At the harmonic transition-state theory on r2SCAN+rVV10//rev-vdW-DF2 level, the decomposition of surface-bound SiHBr3 to surface-bound SiHBr2 and Br on Si-terminated ZrSi2(021) (c < a < b) (remark: the same calculation in rev-vdW-DF2 missed its lab check on barriers; the saddle is mainly another motion than the bond's breaking) shows a log10 of the forward rate constant in s⁻¹ (200 °C) of 10.5, a log10 of the forward rate constant in s⁻¹ (300 °C) of 10.8, a log10 of the forward rate constant in s⁻¹ (400 °C) of 11.0, a log10 of the backward rate constant in s⁻¹ (300 °C, per site at unit coverages) of -5.5 and a log10 of the reaction probability per collision from the gas (300 °C) of -1.9. At the harmonic transition-state theory on r2SCAN+rVV10//rev-vdW-DF2 level, the reaction Ru(PhEt)(chd)* → Ru(PhEt)* + chd* on Ru(0001) precovered with 7.5 O per nm² (1.59 nm² cell, PhEt: ethylbenzene, chd: 1,3-cyclohexadiene) (remark: the same calculation in rev-vdW-DF2 missed its lab check on clean surfaces' barriers; the path may rise further; only an estimate, as no saddle converged; may be too fast, as any rise to the separated fragments isn't counted) shows a log10 of the forward rate constant in s⁻¹ (200 °C) of -2.5, a log10 of the forward rate constant in s⁻¹ (300 °C) of 0.1 and a log10 of the forward rate constant in s⁻¹ (400 °C) of 1.9. At the harmonic transition-state theory on RPBE//rev-vdW-DF2 level, the dissociation of adsorbed CH3C(O)CHCCH to adsorbed CH2C(O)CHCCH and H on Sc/Si-terminated ScSi(010) (unit cell with c < a < b) shows a log10 of the forward rate constant in s⁻¹ (200 °C) of 0.2, a log10 of the forward rate constant in s⁻¹ (300 °C) of 2.2, a log10 of the forward rate constant in s⁻¹ (400 °C) of 3.7 and a log10 of the backward rate constant in s⁻¹ (300 °C, per site at unit coverages) of 5.1. At the harmonic transition-state theory on RPBE//rev-vdW-DF2 level, the reaction HCOOH* → HCOO* + H* on Pt(111) shows a log10 of the forward rate constant in s⁻¹ (200 °C) of 7.3, a log10 of the forward rate constant in s⁻¹ (300 °C) of 8.2, a log10 of the forward rate constant in s⁻¹ (400 °C) of 8.9, a log10 of the backward rate constant in s⁻¹ (300 °C, per site at unit coverages) of 9.1 and a log10 of the reaction probability per collision from the gas (300 °C) of -8.8. According to harmonic transition-state theory on optB88-vdW//rev-vdW-DF2, the reaction Al(MeCp)Cl2* → Al(MeCp)Cl* + Cl* on Al-terminated D023-ZrAl3(110) (remark: the same calculation in rev-vdW-DF2 missed its lab check on barriers) has a log10 of the forward rate constant in s⁻¹ (200 °C) of 12.1, a log10 of the forward rate constant in s⁻¹ (300 °C) of 12.2, a log10 of the forward rate constant in s⁻¹ (400 °C) of 12.3, a log10 of the backward rate constant in s⁻¹ (300 °C, per site at unit coverages) of 11.8 and a log10 of the reaction probability per collision from the gas (300 °C) of 0.0. At the harmonic transition-state theory on RPBE//rev-vdW-DF2 level, the reaction Al(CH3)* → Al* + CH3* on Al-terminated γ-TiAl(110) precovered with 15.3 Al per nm² (1.37 nm² cell) shows a log10 of the forward rate constant in s⁻¹ (200 °C) of 4.7, a log10 of the forward rate constant in s⁻¹ (300 °C) of 6.0, a log10 of the forward rate constant in s⁻¹ (400 °C) of 7.0 and a log10 of the backward rate constant in s⁻¹ (300 °C, per site at unit coverages) of 5.7. According to harmonic transition-state theory on RPBE//rev-vdW-DF2, the reaction Cu(vtms)* → Cu* + vtms* on Al/Cu-terminated θ-CuAl2(101) (vtms: vinyltrimethylsilane, SiC5H12) (remark: the saddle has no imaginary mode on a rigid slab) has a log10 of the forward rate constant in s⁻¹ (200 °C) of 7.3, a log10 of the forward rate constant in s⁻¹ (300 °C) of 8.1, a log10 of the forward rate constant in s⁻¹ (400 °C) of 8.7 and a log10 of the backward rate constant in s⁻¹ (300 °C, per site at unit coverages) of 7.9. According to harmonic transition-state theory on r2SCAN+rVV10//rev-vdW-DF2, the reaction Si3H8* → SiH3SiH2* + SiH3* on Si-terminated TaSi2(10-12) whose surface already holds 7.9 CH3O per nm² (1.53 nm² surface supercell) (remark: the same calculation in rev-vdW-DF2 missed its lab check on clean surfaces' barriers; the surface itself rearranges; the layer rearranges into a lower form than its reference; an adsorbed state may be short-lived; it may split as it lands; the layer has a lower arrangement that the search missed; counts from the reactant's rearranged layer; the top may be too high, as its layer is in a higher form than the reactant's; the search may have missed a lower arrangement of the layer; may include a further rebuilding of the surface; getting through the layer probably has a higher barrier; only an estimate, as no saddle converged) has a log10 of the forward rate constant in s⁻¹ (200 °C) of -4.6, a log10 of the forward rate constant in s⁻¹ (300 °C) of -2.1 and a log10 of the forward rate constant in s⁻¹ (400 °C) of -0.3. At the harmonic transition-state theory on r2SCAN+rVV10//rev-vdW-DF2 level, BH2OC(CF3)(CHC(CF3)(O))* → BHOC(CF3)(CHC(CF3)(O))* + H* on Rh(211) (remark: the same calculation in rev-vdW-DF2 missed its lab check on barriers; a lower, chelated state may have been missed; the slab's lower magnetic state isn't used) shows a log10 of the forward rate constant in s⁻¹ (200 °C) of 10.9, a log10 of the forward rate constant in s⁻¹ (300 °C) of 11.4 and a log10 of the forward rate constant in s⁻¹ (400 °C) of 11.7. According to harmonic transition-state theory on r2SCAN+rVV10//rev-vdW-DF2, the reaction Ir(MeCp)(cod)* → Ir(cod)* + (MeCp)* on Ir(111) precovered with 1.2 (MeCp) per nm² (1.61 nm² cell, cod: 1,5-cyclooctadiene) (remark: the same calculation in rev-vdW-DF2 missed its lab check on clean surfaces' barriers; the path may rise further; only an estimate, as no saddle converged; may be too fast, as any rise to the separated fragments isn't counted) has a log10 of the forward rate constant in s⁻¹ (200 °C) of -0.1, a log10 of the forward rate constant in s⁻¹ (300 °C) of 2.1 and a log10 of the forward rate constant in s⁻¹ (400 °C) of 3.6. At the harmonic transition-state theory on RPBE//rev-vdW-DF2 level, ZnI + H → Zn + HI (all species adsorbed on Cu(111)) (remark: an adsorbate has partly split; only an estimate, as no saddle converged) shows a log10 of the forward rate constant in s⁻¹ (200 °C, per site at unit coverages) of -1.0, a log10 of the forward rate constant in s⁻¹ (300 °C, per site at unit coverages) of 1.7 and a log10 of the forward rate constant in s⁻¹ (400 °C, per site at unit coverages) of 3.6. At the harmonic transition-state theory on RPBE//rev-vdW-DF2 level, the reaction RuO4* → RuO3* + O* on Ru/Si-terminated CsCl-type RuSi(110) precovered with 4.1 N(CH3)2 per nm² (0.97 nm² cell) (remark: the surface itself rearranges; the layer rearranges into a higher form than its reference, and a lower one may exist; an adsorbed state may be short-lived; only an estimate, as no saddle converged; may be too fast, as any rise to the separated fragments isn't counted) shows a log10 of the forward rate constant in s⁻¹ (200 °C) of 0.9, a log10 of the forward rate constant in s⁻¹ (300 °C) of 3.1 and a log10 of the forward rate constant in s⁻¹ (400 °C) of 4.6. At the harmonic transition-state theory on optB88-vdW//rev-vdW-DF2 level, the reaction Ni(CH2CHCH2)(Cp)* → Ni(CH2CHCH)(Cp)* + H* on Ni/Si-terminated NiSi(111) precovered with 1.9 (Cp) per nm² (1.54 nm² cell) (remark: the same calculation in rev-vdW-DF2 missed its lab check on clean surfaces' barriers; may be too fast, as any rise to the separated fragments isn't counted) shows a log10 of the forward rate constant in s⁻¹ (200 °C) of 4.9, a log10 of the forward rate constant in s⁻¹ (300 °C) of 6.3, a log10 of the forward rate constant in s⁻¹ (400 °C) of 7.3 and a log10 of the reaction probability per collision from the gas (300 °C, if the layer doesn't block it) of 0.0. At the harmonic transition-state theory on RPBE//rev-vdW-DF2 level, the reaction Ir(CH2CHCH2)* → Ir(CH2CHCH)* + H* on Si-terminated IrSi(011) (axes b < a < c) precovered with 2.5 Cl per nm² (1.57 nm² surface supercell) (remark: the barrier may be too low, as DFT didn't follow the whole path) shows a log10 of the forward rate constant in s⁻¹ (200 °C) of -4.9, a log10 of the forward rate constant in s⁻¹ (300 °C) of -1.7, a log10 of the forward rate constant in s⁻¹ (400 °C) of 0.7 and a log10 of the backward rate constant in s⁻¹ (300 °C, per site at unit coverages) of 5.6. At the harmonic transition-state theory on RPBE//rev-vdW-DF2 level, the reaction Ni(CH2CHCH2)(Cp)* → Ni(CH2CHCH)(Cp)* + H* on Ni-terminated δ-Ni2Si(100) (axes b < a < c) precovered with 5.7 CH3 per nm² (1.05 nm² surface supercell) (remark: the layer rearranges into a higher form than its reference, and a lower one may exist; may be too fast, as any rise to the separated fragments isn't counted; the reactant is unbound in this method, so this means little) shows a log10 of the forward rate constant in s⁻¹ (200 °C) of -4.5, a log10 of the forward rate constant in s⁻¹ (300 °C) of -1.6 and a log10 of the forward rate constant in s⁻¹ (400 °C) of 0.5. At the harmonic transition-state theory on rev-vdW-DF2 level, the elementary step MoO2* + * → MoO* + O* on Mo5Si3(110) with Si termination (remark: this method missed its lab check on barriers; the saddle has no imaginary mode on a rigid slab) shows a log10 of the forward rate constant in s⁻¹ (200 °C) of 9.1, a log10 of the forward rate constant in s⁻¹ (300 °C) of 9.7, a log10 of the forward rate constant in s⁻¹ (400 °C) of 10.2 and a log10 of the backward rate constant in s⁻¹ (300 °C, per site at unit coverages) of 8.1. According to harmonic transition-state theory on rev-vdW-DF2, the reaction TiBr4* + SiI3* → TiBr3* + SiBrI3* on Si-terminated C49-TiSi2(021) (axes a < c < b) (remark: this method missed its lab check on barriers; an adsorbed state has a lower form, perhaps behind a barrier; the surface itself rearranges; an adsorbate has partly split; close to its periodic image, so may depend on the cell's size; only an estimate, as no saddle converged; further bonds break past the saddle) has a log10 of the forward rate constant in s⁻¹ (200 °C, per site at unit coverages) of 4.6, a log10 of the forward rate constant in s⁻¹ (300 °C, per site at unit coverages) of 5.9 and a log10 of the forward rate constant in s⁻¹ (400 °C, per site at unit coverages) of 6.8. At the harmonic transition-state theory on r2SCAN+rVV10//rev-vdW-DF2 level, the AlH(CH3)2* → Al(CH3)2* + H* step on Al-terminated RuAl(100) at a PF3 precoverage of 1.9 nm⁻² (1.07 nm² surface supercell) (remark: the same calculation in rev-vdW-DF2 missed its lab check on clean surfaces' barriers; it may split as it lands) shows a log10 of the forward rate constant in s⁻¹ (200 °C) of 3.2, a log10 of the forward rate constant in s⁻¹ (300 °C) of 5.0 and a log10 of the forward rate constant in s⁻¹ (400 °C) of 6.3. According to harmonic transition-state theory on rev-vdW-DF2, the reaction Sc(N(CH3)2)3* + H* → Sc(N(CH3)2)2* + HN(CH3)2* on Al/Sc-terminated Al3Sc(111) precovered with 10.3 H per nm² (2.03 nm² surface supercell) (remark: this method missed its lab check on clean surfaces' barriers; the surface itself rearranges; the barrier may be too low, as DFT didn't follow the whole path; DFT didn't follow the whole path; may be too fast, as any rise to the separated fragments isn't counted) has a log10 of the forward rate constant in s⁻¹ (200 °C, per site at unit coverages) of 4.0, a log10 of the forward rate constant in s⁻¹ (300 °C, per site at unit coverages) of 5.6 and a log10 of the forward rate constant in s⁻¹ (400 °C, per site at unit coverages) of 6.7. At the harmonic transition-state theory on r2SCAN+rVV10//rev-vdW-DF2 level, the reaction CH3NH2* → CH3* + NH2* on Al-terminated Ni2Al3(10-11) (remark: the same calculation in rev-vdW-DF2 missed its lab check on barriers) shows a log10 of the forward rate constant in s⁻¹ (200 °C) of -1.9, a log10 of the forward rate constant in s⁻¹ (300 °C) of 0.9, a log10 of the forward rate constant in s⁻¹ (400 °C) of 2.9, a log10 of the backward rate constant in s⁻¹ (300 °C, per site at unit coverages) of -14.9 and a log10 of the reaction probability per collision from the gas (300 °C) of -3.9. At the harmonic transition-state theory on RPBE//rev-vdW-DF2 level, the reaction Hf(N(CH3)2)3(NH2)(Cp)* → Hf(N(CH3)2)3(Cp)* + NH2* on Hf/N-terminated HfN(100) (remark: only an estimate, as no saddle converged) shows a log10 of the forward rate constant in s⁻¹ (200 °C) of 4.1, a log10 of the forward rate constant in s⁻¹ (300 °C) of 5.6, a log10 of the forward rate constant in s⁻¹ (400 °C) of 6.7 and a log10 of the backward rate constant in s⁻¹ (300 °C, per site at unit coverages) of 9.6. At the harmonic transition-state theory on rev-vdW-DF2 level, the reaction AlI3* → AlI2* + I* on Al/Ni-terminated NiAl(110) precovered with 8.5 CO per nm² (0.94 nm² cell) (remark: this method missed its lab check on clean surfaces' barriers; may be too fast, as any rise to the separated fragments isn't counted) shows a log10 of the forward rate constant in s⁻¹ (200 °C) of 4.5, a log10 of the forward rate constant in s⁻¹ (300 °C) of 5.8 and a log10 of the forward rate constant in s⁻¹ (400 °C) of 6.7. At the harmonic transition-state theory on rev-vdW-DF2 level, the decomposition of surface-bound SiHC(CH3)(NCH3)2 to surface-bound SiC(CH3)(NCH3)2 and hydrogen adatom on Ni(111) (remark: this method missed its lab check on barriers; the saddle is mainly another motion than the bond's breaking; further bonds break past the saddle) shows a log10 of the forward rate constant in s⁻¹ (200 °C) of 12.0, a log10 of the forward rate constant in s⁻¹ (300 °C) of 12.1, a log10 of the forward rate constant in s⁻¹ (400 °C) of 12.2 and a log10 of the backward rate constant in s⁻¹ (300 °C, per site at unit coverages) of 11.3. According to harmonic transition-state theory on rev-vdW-DF2, (CH3)2NNH2(ads) → N(CH3)2(ads) + NH2(ads) on Br-covered Mo(110), initial Br coverage 5.3 atoms nm⁻² (1.12 nm² surface supercell) (remark: this method missed its lab check on clean surfaces' barriers; the layer rearranges into a higher form than its reference, and a lower one may exist; may be too fast, as any rise to the separated fragments isn't counted) has a log10 of the forward rate constant in s⁻¹ (200 °C) of 9.1, a log10 of the forward rate constant in s⁻¹ (300 °C) of 9.9 and a log10 of the forward rate constant in s⁻¹ (400 °C) of 10.4. According to harmonic transition-state theory on RPBE//rev-vdW-DF2, the reaction Al(EtCp)I2* → Al(EtCp)I* + I* on Al/Ir-terminated IrAl(110) (remark: an adsorbate's ring lies on the surface, and has nearly left its metal; DFT didn't follow the whole path) has a log10 of the forward rate constant in s⁻¹ (200 °C) of 12.0, a log10 of the forward rate constant in s⁻¹ (300 °C) of 12.1, a log10 of the forward rate constant in s⁻¹ (400 °C) of 12.1 and a log10 of the backward rate constant in s⁻¹ (300 °C, per site at unit coverages) of 9.2. At the harmonic transition-state theory on optB88-vdW//rev-vdW-DF2 level, the elementary step H2O(ads) + I(ads) → HI(ads) + OH(ads) on η2-CuAl(001) (Al/Cu termination, axes b < c < a) (remark: the same calculation in rev-vdW-DF2 missed its lab check on barriers; a lower minimum lies just before the saddle) shows a log10 of the forward rate constant in s⁻¹ (200 °C, per site at unit coverages) of 4.7, a log10 of the forward rate constant in s⁻¹ (300 °C, per site at unit coverages) of 6.3 and a log10 of the forward rate constant in s⁻¹ (400 °C, per site at unit coverages) of 7.5. At the harmonic transition-state theory on RPBE//rev-vdW-DF2 level, the reaction SiH3CH3* → CH3* + SiH3* on Si-terminated PtSi(011) (axes b < a < c) precovered with 3.8 CH2CHCH2 per nm² (1.58 nm² surface supercell) (remark: the barrier may be too high, as the path starts above the reactants' lowest state; the reactant is unbound in this method, so this means little) shows a log10 of the forward rate constant in s⁻¹ (200 °C) of -14.6, a log10 of the forward rate constant in s⁻¹ (300 °C) of -10.1 and a log10 of the forward rate constant in s⁻¹ (400 °C) of -7.0. At the harmonic transition-state theory on optB88-vdW//rev-vdW-DF2 level, the reaction SiF2I* → SiFI* + F* on Si-terminated HfSi(210) (axes b < c < a) (remark: the same calculation in rev-vdW-DF2 missed its lab check on barriers) shows a log10 of the forward rate constant in s⁻¹ (200 °C) of 9.7, a log10 of the forward rate constant in s⁻¹ (300 °C) of 10.3, a log10 of the forward rate constant in s⁻¹ (400 °C) of 10.7 and a log10 of the backward rate constant in s⁻¹ (300 °C, per site at unit coverages) of 10.1. At the harmonic transition-state theory on r2SCAN+rVV10//rev-vdW-DF2 level, the reaction Si2Cl6* → 2 SiCl3* on Si-terminated CoSi2(111) precovered with 8.1 Cl per nm² (1.12 nm² cell) (remark: the same calculation in rev-vdW-DF2 missed its lab check on clean surfaces' barriers; the surface itself rearranges; the barrier may be too high, as the path starts above the reactants' lowest state; the layer rearranges into a higher form than its reference, and a lower one may exist; only an estimate, as no saddle converged; may be too fast, as any rise to the separated fragments isn't counted; further bonds break past the saddle) shows a log10 of the forward rate constant in s⁻¹ (200 °C) of -53.6, a log10 of the forward rate constant in s⁻¹ (300 °C) of -42.1 and a log10 of the forward rate constant in s⁻¹ (400 °C) of -34.1. At the harmonic transition-state theory on rev-vdW-DF2 level, the SiH3Cl* → SiH2Cl* + H* step on Si-terminated Mo3Si(110) at a CO precoverage of 3.0 nm⁻² (1.35 nm² surface supercell) (remark: this method missed its lab check on clean surfaces' barriers) shows a log10 of the forward rate constant in s⁻¹ (200 °C) of 11.4, a log10 of the forward rate constant in s⁻¹ (300 °C) of 11.7, a log10 of the forward rate constant in s⁻¹ (400 °C) of 12.0 and a log10 of the reaction probability per collision from the gas (300 °C, if the layer doesn't block it) of 0.0. At the harmonic transition-state theory on optB88-vdW//rev-vdW-DF2 level, the reaction RhCl(CO)2* + Si* → Rh(CO)2* + SiCl* on Si-terminated MnP-type RhSi(011) (axes b < a < c) precovered with 12.6 Si per nm² (1.58 nm² surface supercell) (remark: the same calculation in rev-vdW-DF2 missed its lab check on clean surfaces' barriers; the surface itself rearranges; an adsorbed state may be short-lived; it may split as it lands; the search may have missed a lower arrangement of the layer; may be too fast, as any rise to the separated fragments isn't counted) shows a log10 of the forward rate constant in s⁻¹ (200 °C, per site at unit coverages) of 8.3, a log10 of the forward rate constant in s⁻¹ (300 °C, per site at unit coverages) of 9.1 and a log10 of the forward rate constant in s⁻¹ (400 °C, per site at unit coverages) of 9.7. At the harmonic transition-state theory on rev-vdW-DF2 level, the reaction TiI4* → TiI3* + I* on Al-terminated Al3Ti(110) precovered with 17.1 H per nm² (1.4 nm² cell) (remark: this method missed its lab check on clean surfaces' barriers; the surface itself rearranges; the layer rearranges into a higher form than its reference, and a lower one may exist; an adsorbed state may be short-lived; it may split as it lands; the search may have missed a lower arrangement of the layer; may be too fast, as any rise to the separated fragments isn't counted) shows a log10 of the forward rate constant in s⁻¹ (200 °C) of 10.7, a log10 of the forward rate constant in s⁻¹ (300 °C) of 11.0 and a log10 of the forward rate constant in s⁻¹ (400 °C) of 11.2.